Simulation summary

The reaction SiHCl2* → SiCl2* + H* (decomposition of an adsorbed fragment; the group's H moves to a surface Ge atom that is bonded to its site, and its Si atom bonds to a surface Ge atom that is bonded to its site) at neighbouring atoms of two dimers in one row (Ge-SiHCl2 and Ge-H) on Ge(001) 2×1 surface without co-adsorbates (periodic surface cell, 2.56 nm²) was studied in r2SCAN+rVV10 (remark: not checked against measurements; the reference surface relaxed to a lower form), where its energy change of the reaction equals 0.15 eV and its ΔE_rxn, product at the best site found equals -0.25 eV. CCHCHCC(ads) → CCHCHC(ads) + C(ads) on Rh(100) was studied in rev-vdW-DF2 (remark: not checked against measurements), where its reaction energy with each species adsorbed separately equals -1.08 eV. The reaction C2H5* + H* → C2H6(g) (recombinative desorption) at two bonded surface atoms (In-C2H5 and N-H) on otherwise clean InN(11-20) (1.40 nm² cell) was studied in HSE06-D3(BJ)//r2SCAN+rVV10 (remark: not checked against measurements), where its overall reaction energy, products separated equals 1.17 eV, its ΔE_rxn (adsorbed products, before desorption) equals 0.78 eV and its energy cost of desorbing the gaseous product from the surface equals 0.38 eV. Within HSE06-D3(BJ)//r2SCAN+rVV10, the reaction In(CH3)2* → InCH3* + CH3* (decomposition of an adsorbed fragment; the group's CH3 moves to a surface Al atom that is three or more bonds from its site, and its In atom bonds to a surface As atom that is two bonds from its site) at two bonded surface atoms (Al-CH3 and As-In(CH3)2) on otherwise adsorbate-free AlAs(110) surface (periodic surface cell, 1.36 nm²) (remark: not checked against measurements) is found to have an energy change of the reaction of 0.03 eV and a ΔE_rxn, product at the best site found of -0.40 eV.